Simulation summary

compound, symmetry, case, theory, remark, eigenvalue of A(³¹P) closest to zero [MHz], middle principal phosphorus-31 HFC value by magnitude [MHz], largest-magnitude principal value of the ³¹P hyperfine tensor [MHz]
zinc-blende InP, F-43m, "P on In's site next to a vacancy of In, charge 0, spin 1/2, about Cs symmetry, nucleus: P with 3 In at 2.51 to 2.53 Å, 3.92 Å from the atom with the most spin, mean of 2 alike", hybrid DFT (HSE06), "a lower, rearranged state exists; the isotropic part lacks core polarization", 71.4, 72.2, 90.6